Simulation summary

- monoclinic Sc₂TaNbAuAg (space group No. 8), m/n superlattice, m = 1, n = 1: SevenNet-0 (machine-learned potential) isotropic shear modulus μ (Hill approximation) 30.22 GPa, E_Hill 83.12 GPa, largest normal-mode wavenumber at the simulation cell's Brillouin-zone center 234.2 cm⁻¹
- tetragonal CsSnICl₂ (space group No. 123): PET-MAD-S 1.6 (machine-learned potential) mean atomic volume 38.9 Å³/atom
- WS₂ (tungsten disulfide), freestanding sheet, 2L, parallel orientation, S eclipsing S: rev-vdW-DF2 calculated smallest direct gap 1.876 eV
- BSb (boron antimonide), freestanding sheet, 2L, θ = 180°, Sb-over-hollow registry: DFT-LDA work function φ 4.88 eV
- BiSbS₃, freestanding sheet, bilayer, 180° twist, S on top of Bi: r2SCAN+D3(BJ) (remark: doubtful) electron affinity 5.24 eV
- VS₂ (vanadium disulfide), freestanding sheet, 2L, parallel, top-layer S over bottom-layer V: PBE+D3(BJ) lattice parameter a 3.137 Å, average nearest-neighbour interatomic distance 2.343 Å, out-of-plane distance between the outermost atoms 8.775 Å, interlayer separation d (center to center) 5.789 Å
- trigonal PdIr (space group No. 164), m/n superlattice, m = 2, n = 2: GGA-PBE ρ 16.62 g/cc, average nearest-neighbour interatomic distance 2.714 Å, lattice parameter a 2.757 Å, c lattice constant 9.066 Å, mean bond length at the Ir site for 12-fold coordination 2.743 Å, mean bond length at the Pd site for 12-fold coordination 2.784 Å
- GeC, sheet, two layers, parallel, C over Ge: HSE06 hybrid DFT calculated smallest direct gap 2.451 eV